DFT results

crystal	space group	system	method	result	measured
W₃MoS₂Se₆	P3m1	under uniaxial strain of +1.2% in the [112̄0] direction	PET-OMat-S+D3(BJ) (machine-learned potential)	volume per atom 19.4 A^3/atom	-
germanium disulfide	Ibam	biaxial ε∥ = -1.2%, (001) plane	HSE06+D3(BJ)	calculated energy gap 3.01 eV	unstrained GeS2 (amorphous, glass): optical gap = 3.2 eV (approximate)
Bi2Se3	-	sheet	optB88-vdW	electron affinity (EA) 5.25 eV	-
ZrIr₂	Fd3̄m	-	DFT (PBE)	lowest Γ-point phonon frequency excluding acoustic modes (imaginary reported as negative) -80.66 cm⁻¹	-